Computed values

Li4ZnSi2 (R-3m, no. 166), wavelength: 633, thickness: 10 by r2SCAN+rVV10, from the optical spectrum -> Drude plasma frequency 3.16 eV